DFT results

- Cr4CoCuS8 (F-43m), neutral point defect V_S (next to 3 Cr and 1 Cu), supercell of 28 atoms: r²SCAN mean outward shift of the defect site's first shell of neighbours 0.240 Å, largest shift of a host atom 0.539 Å
- Ga2CuAu4Sr (R-3m): r²SCAN density of states within about 0.2 eV of the Fermi level 0.369 states/eV per atom
- mercuric selenide (Pnma), two-dimensional (2D) nanosheet, 3-layer-thick film: LDA ionization energy 5.3 eV; vs measured: HgSe (F-43m): ionisation energy 5.8 eV (photoelectric threshold)
- (100)-oriented ordered Mg0.5Hg0.25Zn0.25S surface (I-42m), d_slab = 14.2 Å: HSE06 electron affinity 3.7 eV
- gold (C2/m), point defect Pd_Au (site 2 of 2), 1 out of 27: r²SCAN (remark: doubtful) density of states within about 0.4 eV of the Fermi level 0.237 states/eV per atom
- Hg2Cd3MgS6 (Cm), point defect Au_Hg (site 1 of 2), 1 out of 6: MACE-MPA-0 (machine-learned potential) substitution energy 0.8 eV
- ordered Hf0.125Zr0.875N (P-6m2), point defect C_N (site 2 of 4), dopant: C, 12.5%: OFR2 density of states within about 0.4 eV of the Fermi level 0.264 states/eV per atom
- SnIn6Ca (P4/mmm), neutral point defect V_Ca, supercell of 32 atoms: PBEsol (remark: doubtful) density of states within about 0.4 eV of the Fermi level 0.436 states/eV per atom